First-principles data

DFT (r2SCAN) gives Rb₂KCdH₅ in I4/mcm a m* of holes parallel to the (001) plane of 1.6 mₑ and an effective mass of holes in the c direction of 2.1 mₑ. hybrid DFT (HSE06) predicts that AgMn₃(CO₃)₄ in R32 has a calculated energy gap of 0.0 eV. DFT (r2SCAN) gives Nb₅Mo₄Ru in P4/mmm an average atomic basin volume of niobium from Bader analysis of 14.7 Å^3, an average atomic basin volume of molybdenum from Bader analysis of 18.1 Å^3 and an average atomic basin volume of ruthenium from Bader analysis of 19.4 Å^3. r²SCAN+rVV10 predicts that KLuTe₂ in P6₃/mmc has a m_e* of 0.47 mₑ.